Simulation summary

m-HfO2(001)/a-SiO2 heterostructure, Hf atom (bonded to 6 O at 2.04 to 2.17 Å; 2.2 Å from the defect's centre; 6.2 Å into the monoclinic HfO2 from the other interface) at an O vacancy (charge +1; spin moment 1 μB; 5.9 Å into the monoclinic HfO2 from the interface) in a stack / HSE06 (remark: one small model of the interface) / hafnium partial atomic charge (IAO scheme, ground state) 1.46 e
single Ru adatom on Ag(111) with both in-plane lattice constants reduced by 3% / PBEsol (remark: not checked against measurements) / activation energy for adatom hopping along the easiest direction 0.027 eV
Ir(hfac)(CO)2(ads) → Ir(CF3C(O)CC(CF3)O)(CO)2(ads) + H(ads) on Ir(111) bearing 4.3 C2H5 per square nanometre, 1.61 nm² cell, hfac: hexafluoroacetylacetonate / optB88-vdW//rev-vdW-DF2 (remark: the same calculation in rev-vdW-DF2 missed its lab check on clean surfaces' barriers; the barrier may be too high, as the path starts above the reactants' lowest state; any barrier to entering the layer is left out) / transition-state level on the energy profile, with the gas-phase reactant as zero -0.09 eV
HfO2 [Pca21], Si on Hf's site, net spin 0 μB at charge 0 and 1 μB at charge -1, in a metastable form at charge 0 / HISS + one-dimensional multiphonon theory with HSE06 coupling (remark: the carrier changes its orbital on the way; from an extrapolated curve; such values missed their lab check badly, and real capture can be far faster) / direct NMP electron capture cross section, 300 K, charge state 0 1.9e-16 cm²
amorphous In-Ga-Zn-O (In:Ga:Zn = 1:2:1), O atom (neighbours Ga at 1.75 Å (which has 3 O), Zn at 1.98 Å (4 O), In at 2.25 Å (6 O); 3.41 Å from the defect) at an O vacancy (charge +2; the missing O was bonded to 2 In and 1 Ga; nearest metals Ga at 2.4 Å, In at 2.4 Å, In at 2.4 Å, Zn at 3.0 Å and In at 3.6 Å) / HSE06 ΔSCF on r2SCAN geometries (remark: not checked against measurements; a learned potential made the glass; without the cell's charged background, about 0.2 eV higher per unit of positive charge) / XPS chemical shift ΔE_b of the O 1s level relative to its mean in the defect-free film 0.50 eV
neutral Si–O bond hydrolysis in Si(OH)2F–OSi(OH)3 (SiO2 cluster model) in water, associative reaction in pure water with 4 more waters included explicitly / ωB97M-V/SMD//B3LYP-D4 (remark: this method missed its lab check) / IM3 adduct electronic energy (vs. free reactants) -34.9 kJ/mol / E_elec rel. to isolated reactants (TS4, Si-O breaking) -27.0 kJ/mol / product complex (PC) electronic energy relative to infinitely separated reactants -56.3 kJ/mol
α-cristobalite SiO2(101) with a single-silanol surface concentration of 4.9 × 10¹⁴ cm⁻², reaction O-SiH2I* + N2O → O-SiHI(OH)* + N2 (oxidant's insertion; following O-H* + SiH2I2 → O-SiH2I* + HI; the grafted Si is bonded to one O of the surface), simulation box cross-sectional area: 1.63 nm2 / transition-state theory on rev-vdW-DF2//r2SCAN+rVV10 (remark: not checked against measurements) / log10 of the reaction rate per free site (s⁻¹) from the gas phase at 1 Torr and 100 °C -16.1 / log10 of the reaction rate per free site (s⁻¹) from the gas phase at 1 Torr and 200 °C -12.0 / log10 of the reaction rate per free site (s⁻¹) from the gas phase at 1 Torr and 300 °C -9.3 / log10 of the reaction rate per free site (s⁻¹) from the gas phase at 1 Torr and 400 °C -7.3 / log10 surface reaction rate constant (s⁻¹, from the adsorbed state, 100 °C) -9.9 / log10 surface reaction rate constant (s⁻¹, from the adsorbed state, 200 °C) -5.2
gas-phase silylation TS for WO2Cl2 + Si2Cl6 → WO2(SiCl3)Cl + SiCl4, along the singlet reaction coordinate / ωB97X-D3(BJ) / abs(ν_imag) 106 1/cm / W–Si distance for the extra bond between the two reactants 3.02 Å / MBO of the extra W–Si bond between the two reactants 0.20 / W–Cl distance for the extra bond between the two reactants 2.78 Å / MBO of the extra W–Cl bond between the two reactants 0.24 / overall charge on the first reactant's atoms by Hirshfeld (stockholder) partitioning -0.13 e
monoclinic (P21/c) ZrO2 with Sc on 12.5% of the cation sites and Mo on 6.25% of the cation sites, stress-free, one quasi-random Zr26Sc4Mo2O64 cell / r2SCAN+rVV10 / crystal density 5.662 g/cm^3 / effective frequency of the polar phonons 342 1/cm
a-GaZnO (Ga:Zn = 1:5), Ga atom (neighbours O at 1.84, 1.84 and 1.85 Å; H at 1.67 Å; nearest metal Zn at 3.04 Å; 1.67 Å from the defect) at an O vacancy holding one H (charge +1; as H on metal; the missing O was bonded to 1 Ga and 2 Zn; nearest metals Ga at 1.7 Å, Zn at 1.9 Å, Zn at 2.1 Å, Ga at 3.2 Å and Zn at 3.2 Å) / r2SCAN ΔSCF (remark: not checked against measurements; a learned potential made the glass; without the cell's charged background, about 0.2 eV higher per unit of positive charge) / XPS chemical shift ΔE_b of the Ga 2p level relative to its mean in the defect-free film 0.50 eV
single-atom Cl adsorbate on free-standing monolayer 2H-MoS2 at −2% biaxial strain / r2SCAN+rVV10 / q at E_F = E_VBM + E_g/2 0.00 e
rutile tin dioxide, complex of antimony substituting for tin and zinc substituting for tin, charge 0, spin 1/2, about Cs symmetry, nucleus: Sn with 6 O at 1.99 to 2.16 Å, 2.16 Å from the atom with the most spin / HSE06 / Voronoi atomic spin population ρ -0.006 electrons / spin-up minus spin-down s occupation in the atom's PAW sphere -0.003 electrons / integrated p spin density inside the atomic PAW sphere -0.007 electrons / d-orbital spin population in the atom's PAW sphere -0.002 electrons / f-projected spin magnetization within the atom's PAW sphere 0.001 electrons